DFT results

compound	space group	case	functional	remark	result
the aqueous cleavage of the Si-N bond of Si(NH2)2(OH)-NHSiH3 (a cluster model of silicon nitride) by water	-	3 further explicit waters, in pure water, associative path	DLPNO-CCSD(T)/CBS//B3LYP-D4 plus ωB97M-V/SMD solvation	this method missed its lab check; ωB97M-V's Si-N barriers are far below those from measured etch rates	Gibbs energy barrier at 25 °C (largest rise from the reactants or any minimum reached first) 64.8 kJ/mol; log10 of the Eyring rate per bond in s⁻¹ (25 °C, in pure water) 1.4
180° domain wall of (010) orientation in Hf0.5Zr0.5O2 in its polar orthorhombic Pca2_1 structure	-	with the tetragonal pattern kept and the polar layers in register, cations ordered in planes that alternate along c, at -1% biaxial strain across the polar axis	HSE06 on r²SCAN+rVV10 geometries	not checked against measurements	wall energy 364.4 mJ/m²; barrier for the whole wall to move one step (with oxygen staying in its cation tetrahedron) 26.9 mJ/m²
gaseous RuMeCl2	-	name: dichloro(methyl)ruthenium	binary-encounter-Bethe (BEB) theory on Hartree-Fock orbitals with an ωB97M-V threshold	not checked against measurements; Hartree-Fock's electronic state may differ from DFT's	electron-impact ionization rate coefficient (Maxwellian electrons, kT = 2 eV) 3.7e-16 m³/s; electron-impact ionization rate coefficient (Maxwellian electrons, kT = 3 eV) 3e-15 m³/s; electron-impact ionization rate coefficient (Maxwellian electrons, kT = 5 eV) 1.9e-14 m³/s; electron-impact ionization rate coefficient (Maxwellian electrons, kT = 10 eV) 9.9e-14 m³/s
Ta vacancy in a stack of monoclinic HfO2(001) between TaN(001) electrodes	-	in the electrode's outer plane at interface 1, at a site bonded to 4 N + 1 O, 7.5×10¹³ per cm²	hybrid DFT (HSE06)	one site in one model; includes another atom's leaving its site; includes a wider rearrangement of the stack; a hybrid's energy for a metal is a doubtful reference; not checked against measurements	formation energy at the electrode's Fermi level (against bcc Ta) -0.30 eV
MeNH2 adsorbed on bare TiN(100)	-	coverage 0.86 per nm², intact	RPBE	the same calculation in r2SCAN+rVV10 missed its lab check; the program warned about an electronic state	adsorption energy (negative if bound) -0.42 eV
freestanding (001)-oriented HfO2 thin film 6 cation layers thick, cut from the ferroelectric orthorhombic Pca2_1 phase	-	polar axis c, 1×2 cell, with 2 × (OH⁻ added on the positive face and H⁺ added on the negative face), doped with 1 La for Hf and 1 interstitial H per 52 Å² cell, dopants in the middle layers	r²SCAN+rVV10	not checked against measurements; sensitive to the arrangement of H; the k-mesh can miss a band edge	ionisation energy (polarization's positive face) 6.91 eV; ionisation energy (polarization's negative face) 6.99 eV; electron affinity (polarization's positive face) 2.61 eV; electron affinity (polarization's negative face) 2.69 eV; calculated band gap (counting any surface states) 4.30 eV
reaction Rh(cod)(Cp)* → Rh(cyclo[CCHCHCHCH])(cod)* + H* on Rh(211)	-	cod: 1,5-cyclooctadiene	harmonic transition-state theory on RPBE//rev-vdW-DF2	-	log10 of the backward rate constant in s⁻¹ (300 °C, per site at unit coverages) -3.7; log10 of the reaction probability per collision from the gas (300 °C) -9.6
reaction MoO(Cp)* → Mo(Cp)* + O* on Mo(111)	-	-	harmonic transition-state theory on RPBE//rev-vdW-DF2	-	log10 of the forward rate constant in s⁻¹ (200 °C) 8.9; log10 of the forward rate constant in s⁻¹ (300 °C) 9.8; log10 of the forward rate constant in s⁻¹ (400 °C) 10.3; log10 of the backward rate constant in s⁻¹ (300 °C, per site at unit coverages) 5.7
CpH adsorbed on N-terminated ε-TaN(10-11)	-	-	detailed balance with unit sticking on rev-vdW-DF2	this method missed its lab check on binding energies	log10 of the desorption rate constant in s⁻¹ (200 °C) -9.7; log10 of the desorption rate constant in s⁻¹ (300 °C) -4.8; log10 of the desorption rate constant in s⁻¹ (400 °C) -1.3
elementary step CH3OH* → CH3* + OH* on Ir(111) at an F precoverage of 13.6 nm⁻²	-	1.03 nm² cell	rev-vdW-DF2	this method missed its lab check on clean surfaces' barriers; only an estimate, as no saddle converged	activation barrier from the adsorbed reactant 1.31 eV; reverse activation barrier from the separately adsorbed products 0.76 eV; energy of the transition state less that on the clean surface, both relative to the gas -2.11 eV
(111) surface of cubic bixbyite In2O3, initially clean, following adsorption of 10.1 HF nm⁻²	-	removal of one surface atom as H2O(g), 1.78 nm² cell	r²SCAN+rVV10	not checked against measurements; a rebuilt layer, which a real surface needn't reach; an upper bound	removal energy (at the easiest site found, with any ligands taken from the surface) 0.98 eV
intermetallic Mg3Ir	P6_3/mmc	r2SCAN structure	hybrid DFT (HSE06)	-	ballistic conductance per area (across the (0001) plane) 0.499 ×10¹⁵ S/m²; ballistic conductance per area (across the (10-10) plane) 0.458 ×10¹⁵ S/m²; ballistic conductance per area (across the (11-20) plane) 0.458 ×10¹⁵ S/m²; ballistic conductance per area (across the (10-11) plane) 0.506 ×10¹⁵ S/m²
CH3C adlayer on the Si-terminated HfSi(210) surface (b < c < a)	-	1.07 nm² cell	optB88-vdW//rev-vdW-DF2	not checked against measurements	mean formation energy per adsorbate (0.9 per nm², against CH4(g) and H2(g)) 1.64 eV; mean formation energy per adsorbate (1.9 per nm², against CH4(g) and H2(g)) 1.60 eV; mean formation energy per adsorbate (3.7 per nm², against CH4(g) and H2(g)) 1.61 eV; mean formation energy per adsorbate (5.6 per nm², against CH4(g) and H2(g)) 1.79 eV; mean formation energy per adsorbate (6.5 per nm², against CH4(g) and H2(g)) 1.86 eV; mean formation energy per adsorbate (7.5 per nm², against CH4(g) and H2(g)) 1.94 eV
gaseous SiCl2(SH)	-	name: dichloro(sulfanyl)silicon	ωB97M-V//ωB97X-D3(BJ)	not checked against measurements	vertical ionization energy 8.48 eV; adiabatic ionization energy 7.29 eV; vertical electron affinity 1.76 eV; adiabatic electron affinity 2.78 eV; anion vertical detachment energy 3.60 eV
regular Al-O bond near the interface of amorphous Al2O3 on β-Ga2O3(-201)	-	1.7 Å into the amorphous Al2O3 from interface 1, total charge 0, reaction: among the atoms of Al-O + H2, a step that breaks Al-O and forms Al-H	HISS	one path at one site in one model; an end point may not be fully relaxed; the path dips below its start; not checked against measurements	energy of the initial state relative to the neutral site alone and H2 in the gas 2.37 eV
one K atom on substrate-free monolayer 1H-MoS2 with a Mo-centred vacancy complex that includes all six S neighbours, three from each face	-	-	HSE06+rVV10 on r²SCAN+rVV10 geometries	the same calculation in r2SCAN+rVV10 missed its lab check; the empty opening is metastable	binding energy (at its deepest site, against the free atom, positive if bound) 3.48 eV; energy relative to the free atom (at the transition state for passing through) -2.14 eV; energy relative to an adatom on the pristine sheet (at its deepest site) -1.57 eV; energy relative to an adatom on the pristine sheet (at the transition state for passing through) -0.23 eV
β-Si3N4	-	arsenic-for-silicon substitution, charge +1, no free-carrier scattering, 1e20 defects/cm³, averaged over directions	PBEsol (partly with r²SCAN force constants) + T-matrix and Boltzmann transport	the same calculation in r2SCAN missed its lab check on dopants that give free carriers; the defect's scattering is probably a little low; this method makes the pure crystal's conductivity far too high	lattice thermal conductivity at 300 K (free paths limited by boundaries to 20 nm) 18.3 W/(m K); lattice thermal conductivity at 300 K (free paths limited by boundaries to 100 nm) 36.9 W/(m K); lattice thermal conductivity at 300 K (free paths limited by boundaries to 1000 nm) 65.5 W/(m K)
surface reaction AlClF2_ads → AlF2_ads + Cl_ads on CoAl(110), Al/Co termination	-	-	rev-vdW-DF2	this method puts whole depositions too far uphill	reaction energy (each species adsorbed separately) -0.23 eV
amorphous SiO2 surface bearing 4.1 OH groups per nm²	-	reaction Mo(PhEt)2 → Mo(PhEt)* + PhEt (Mo(PhEt)2 = bis(ethylbenzene)molybdenum), 1.45 nm² cell, gas at 10 Pa	transition-state theory on rev-vdW-DF2//r²SCAN+rVV10	this method missed its lab check on sticking probabilities; a lower path may exist; from a constrained structure, not a true saddle; one patch of a glass that a learned potential made; the slab has a lower form; with estimated vibrations	log10 of the rate constant of the reaction from the adsorbed state in s⁻¹ (250 °C) -9.3
O-deficient, Y-doped monoclinic ZrO2 (P21/c), 12.5% of cation sites holding Y and 3.12% of O sites empty for charge neutrality	-	stress-free, one quasi-random Zr28Y4O62 cell	DFT (r2SCAN)	-	shortest edge of the pseudocubic cell 5.198 Å; middle edge of the pseudocubic cell 5.240 Å; longest edge of the pseudocubic cell 5.355 Å
dissociation of Ir(CH3C(O)CHC(CH2)O)(CO)2* into Ir(CO)2* and CH3C(O)CHC(CH2)O* on Al/Ir-terminated IrAl(110)	-	-	RPBE//rev-vdW-DF2	-	activation barrier from the adsorbed reactant 0.80 eV
m-HfO2	-	nickel-for-hafnium substitution, charge -2, spin 1, about C1 symmetry, nucleus: O with 2 Hf at 2.00 to 2.06 Å and 1 Ni at 2.09 Å, 2.09 Å from the atom with the most spin	hybrid DFT (HSE06)	-	isotropic ¹⁷O hyperfine coupling a -20.4 MHz; axial ¹⁷O hyperfine coupling b (A∥ = a + 2b) -3.67 MHz; quadrupole coupling eQVzz/h of ¹⁷O -1.71 MHz; field-gradient asymmetry η 0.48; net spin on the atom (in its Voronoi cell) 0.034 electrons; net s spin on the atom (in its PAW sphere) 0.005 electrons
dissociation of adsorbed BCl3 into adsorbed BCl2 and Cl on Cu(111)	-	-	rev-vdW-DF2	-	B-Cl distance in the transition state (breaking bond) 2.25 Å; magnitude of the transition state's imaginary frequency (rigid slab) 191 cm-1; net Bader charge on the adsorbate in the transition state -0.63 e; zero-point correction to the forward barrier -0.02 eV
adsorbed SiBr3I on the Mo–Si-terminated t-MoSi2(110) surface (t = tetragonal)	-	-	rev-vdW-DF2	-	shortest bond from adsorbate Si to surface Si 2.55 Å; shortest bond from adsorbate Br to surface Mo 2.66 Å; shortest bond from adsorbate I to surface Mo 2.83 Å; longest Br-Si bond length within the adsorbate 2.54 Å; Si-I bond length within the adsorbate 2.75 Å
an O vacancy with added S near the interface of amorphous SiO2 on amorphous InGaZnO4 (model 2)	-	5.7 Å into the amorphous SiO2 from interface 1	HISS	one site in one model; not checked against measurements	passivation reaction energy (negative if exothermic) exchanging atoms with orthorhombic S8 (Fermi level at mid-gap of amorphous InGaZnO4) -0.13 eV; passivation reaction energy (negative if exothermic) from H2S, releasing H2 (Fermi level at mid-gap of amorphous InGaZnO4) 0.36 eV
vacancy left by removing one Rh atom from the Al/Rh-terminated (211) surface of CsCl-type RhAl	-	ideal cut	RPBE + transition-state theory with r²SCAN vibrations	the same calculation in r2SCAN missed its lab check on pure metals' adatoms; this ideal face wouldn't be stable in equilibrium	log10 of the defect's own diffusion coefficient in cm²/s at 300 °C (across [01-1]) -23.6
amorphous In-Ga-Zn oxide (In:Ga:Zn = 3:1:2)	-	In atom (bonded to 5 O; 2.65 Å from the defect) at interstitial H (charge +1; as a hydroxyl; nearest metals In at 2.6 Å, In at 2.7 Å, In at 2.7 Å, Zn at 2.9 Å and Ga at 3.0 Å)	HSE06 on r²SCAN geometries	such values missed their lab check, which had only other elements; a learned potential made the glass; the structure isn't a minimum in HSE06	quadrupole coupling C_Q of ¹¹⁵In 194 MHz
amorphous Ga-Zn mixed oxide with a molar Ga-to-Zn ratio of 5:1	-	O atom (bonded to 2 Ga and 1 Zn; 2.70 Å from the defect) at interstitial H (charge -1; as H on metal; nearest metals Ga at 1.6 Å, Ga at 2.5 Å, Ga at 2.8 Å, Ga at 3.0 Å and Ga at 3.3 Å)	LAK on r²SCAN geometries	such values missed their lab check; a learned potential made the glass; usually not the lowest form at this charge	quadrupole coupling C_Q of ¹⁷O 6.04 MHz
amorphous mixed oxide of indium, gallium and zinc in the atomic proportions 2:1:2	-	Ga atom (with a share of the trapped electrons; neighbours O at 1.86, 1.93 and 1.96 Å; nearest metal In at 2.70 Å; 1.8 Å from the defect) at an O vacancy (charge 0; the missing O was bonded to 3 In and 1 Ga; nearest metals Ga at 1.8 Å, In at 2.0 Å, In at 2.4 Å, In at 2.5 Å and Ga at 3.5 Å)	HSE06 ΔSCF on r²SCAN geometries	not checked against measurements; a learned potential made the glass	core-level Ga 2p binding-energy shift (relative to its element's mean in the defect-free film) -0.25 eV
bare TiN(100) versus amorphous SiO2 with 4.1 OH per nm²	-	initial uptake of tricarbonyl(trimethylenemethane)ruthenium after the inhibitor methanethiol (100 Pa; a full layer wherever it stays), precursor at 10 Pa	transition-state theory on optB88-vdW//r²SCAN+rVV10 (no better than guessing on published processes)	r2SCAN+rVV10 missed its lab check on sticking probabilities; first steps on ideal surfaces, not a film's selectivity; one patch of a glass that a learned potential made; the limits are for a further step that takes 1 s or no time; the reference surface relaxed to a lower form; the slab has a lower form; this approach missed its lab check on selectivity; uptake on TiN(100) is rough	lower limit of log10 of the uptake rate on TiN(100) over that on SiO2 (150 °C) -17.2; lower limit of log10 of the uptake rate on TiN(100) over that on SiO2 (250 °C) -14.2; lower limit of log10 of the uptake rate on TiN(100) over that on SiO2 (350 °C) -12.0; upper limit of log10 of the uptake rate on TiN(100) over that on SiO2 (150 °C) -14.3; upper limit of log10 of the uptake rate on TiN(100) over that on SiO2 (250 °C) -9.6; upper limit of log10 of the uptake rate on TiN(100) over that on SiO2 (350 °C) -6.1
gas-phase dissociative ionization e⁻ + SiI(NMe2)2 → Si(NMe2)2⁺ + I + 2 e⁻	-	-	B2GP-PLYP-D3(BJ)//ωB97X-D3(BJ)	not checked against measurements	thermochemical threshold energy at 0 K 8.92 eV
interstitial F at the coincidence interface of Al3Sc(111) with two sheets of graphene	-	one solute atom per 0.87 nm², matched at 3:16 surface cells, rotated by 30°, graphene strained by 1.8% and 1.8%	r²SCAN+rVV10	not checked against measurements; an idealized interface, with no sites tried inside the graphene	free-surface segregation energy from an interstitial site in bulk Al3Sc (negative if bound) (solute on the graphene fracture surface) 1.39 eV